First-principles data

## CaMg2TeO6 [R3]
r2SCAN meta-GGA results
maximum thickness-extensional electromechanical coupling k_t²: 8.8 %
d33,max: 8.0 pC/N
e33,max: 1.34 C/m2
highest e31,f of a substrate-clamped film: 0.47 C/m2
g33,max: 72.9 mV m/N
(e31,f²/ε)_max: 2.6 GPa

## HgTl3Bi [R3m]
r2SCAN+rVV10 results
formation energy: 0.0 eV/atom

## half-Heusler MgPtSn
r2SCAN meta-GGA results
theoretical density: 8.99 g/cm^3
decomposition energy ΔEd (compound minus competing phases): -35 meV per atom
atomisation energy per atom: 4.28 eV/atom
D(EF): 0.41 per eV per atom

## LaSbO4 [C2/c]
HSE06 hybrid DFT results
computed energy band gap: 4.3 eV

## CdZnS2 [P-4m2]
r2SCAN meta-GGA results
smallest direct gap of the r2SCAN band structure underlying the model: 1.93 eV

## Mg2BiI [R-3m]
r2SCAN+rVV10 results
remark: or more
mh* along the heaviest direction: 50 mₑ

## LiWO3 [R3c]
r2SCAN meta-GGA results
transparency bandwidth above the lowest plasmon energy: 1.75 eV
energy width of the hyperbolic regime: 0.09 eV
chroma C*: 71
CIE L*: 64
color coordinate a*: 21
b* component in CIE L*a*b* color space: 68

## ScPdCu4 [F-43m]
anisotropic Eliashberg theory in PBEsol results
anisotropic Eliashberg Tc: 0.0 K